1. CoFe$_{4}$Se$_{8}$ (space group C2/m): hybrid DFT (HSE06) density of electronic states g(E) within roughly 0.4 eV on either side of the Fermi level 0.271 states/eV per atom, spin polarisation near the Fermi level 96.01 %, highest spin magnetic moment among all atomic sites 3.490 Bohr magnetons